Simulation summary

With r²SCAN+rVV10, we obtain for initially unpassivated aluminum (111) surface with hydrogen adsorbed to an areal density of 10.9 atoms/nm² (cell area 0.83 nm²) (remark: a rebuilt layer, which a real surface needn't reach; from a provisional projection) an average ICOHP of the H-Al bonds for added H coordinated to 2 Al of -2.92 eV and a mean hydrogen–aluminum bond order (ICOBI) for added hydrogen bound to 2 Al of 0.38.